DFT results

* zinc- and silicon-codoped wurtzite AlN, with 16.7% and 16.7% of cation sites occupied, respectively, (0001) film, equibiaxial strain +1%, one SQS realization (Al32Zn8Si8N48), lowest unconstrained path found for polarization switching in 48 f.u.: HSE06 on r2SCAN+rVV10 geometries theoretical energy band gap (at the transition state) 3.69 eV
* O-doped AlSb (F-43m, 2.7×10²⁰ cm⁻³, 1.56% of Sb sites substituted), neutral dopants repeated periodically, r2SCAN-rVV10 lattice constants of the undoped host, site symmetry 3m, SOC neglected: TASK on r2SCAN geometries (remark: not checked against measurements) theoretical average energy above Ev of the dopant-induced gap band in the minority-spin channel 1.63 eV, theoretical lower edge of the minority-spin impurity band in the gap relative to the VBM 1.28 eV, theoretical energy from the top of the valence band to the top of the minority-spin impurity band within the bandgap 1.79 eV, degree of filling of the minority-spin dopant band in the forbidden gap 0.0 %, fraction of the minority-spin in-gap impurity band localized on O 8 %, percentage of the dopant-induced minority-spin band in the gap residing on the atoms next to oxygen 24 %
* reaction Al(hfac)(CH3)2* → Al(CH3)2* + hfac* on Cu(111), hfac: hexafluoroacetylacetonate: optB88-vdW//rev-vdW-DF2 (remark: this method puts whole depositions too far uphill) reaction energy at infinite separation of the adsorbed species 1.37 eV
* V atom inserted into amorphous Ru70Ta30, optimized from starting points in the largest free-volume pockets, avg. over sites: PBEsol on r2SCAN geometries (remark: not checked against measurements; a learned potential made the glass; some hops end in hardly any well) solution energy at the easiest hop's saddle against bulk V 1.19 eV